Simulation summary

trigonal Bi2ZrCu2 (space group P-3m1) by PET-OMAD-S (machine-learned potential) => lowest optical-branch frequency at the BZ center (negative for an imaginary mode) 57.90 cm^-1
monoclinic Ta2PtS4Se2 (space group C2/m) by r2SCAN+D3(BJ) (remark: without LO-TO splitting) => highest optical phonon frequency at Γ 377 cm^-1
InAl4SbAs4 (space group Imm2) by GGA-PBEsol => calculated lowest direct bandgap 0.858 eV
perovskite lanthanum scandate, +2.4% uniaxial deformation along [010] by PET-MAD-S 1.6 (machine-learned potential) => elastic strain energy 4.215 meV/atom, uniaxial tensile stress (negative in compression) 4.189 GPa
tetragonal AgZn5 (space group P4/mmm) by HSE06 => lowest optical-branch frequency at the BZ center (negative for an imaginary mode) 55.59 cm^-1
orthorhombic MoTaN2 (space group Pmm2) by HISS+SOC => calculated band-gap energy 0.0 eV
tetragonal SrLi2GeS4 (space group I-42m) by GGA-PBEsol => lowest optical-branch frequency at the BZ center (negative for an imaginary mode) 103.3 cm^-1, κl,avg (300 K) 3.029 W/mK, 300 K lattice thermal conductivity (LTC) transverse to the c axis 3.183 W/mK, lattice thermal conductivity in the c direction at 300 K 2.719 W/mK, lattice thermal conductivity (κxx + κyy + κzz)/3 at 300 K with one isotope per element 3.067 W/mK
W2IrRh (space group Cmmm) by OFR2 => cell volume per atom 15 Å³ per atom
hexagonal perovskite Ta4Ba5O15, +3% equibiaxial strain in (0001) by HSEsol => calculated band-gap energy 4.2 eV; vs experimental value: unstrained Ta4Ba5O15 (hexagonal layered perovskite, P-3m1): optical gap 3.97 eV (powder, 298 K, UV-vis diffuse reflectance)
monoclinic KBr2 (space group C2/m), +1.5% equibiaxial strain in (100) by HSE06 => cell volume per atom 43 Å³ per atom
orthorhombic Ni4PdCo (space group Cmmm), +2.25% equibiaxial strain in (001) by PET-OMat-S (machine-learned potential) => elastic strain energy 7.755 meV/atom, ⟨σ∥⟩ (tension positive) 4.490 GPa
tetragonal CdZn2LaMg (space group I-4m2) by GGA-PBEsol => direction-averaged ωp 4.587 eV, bare in-plane plasma frequency ωp,ab 4.950 eV, Drude plasma energy ħω_p along the c axis 3.760 eV, mean ρ0 × λ over crystal directions 11.75 10⁻¹⁶ Ω m², ab-plane ρ × λ 10.33 10⁻¹⁶ Ω m², ρ0 × λ (∥ c) 16.19 10⁻¹⁶ Ω m²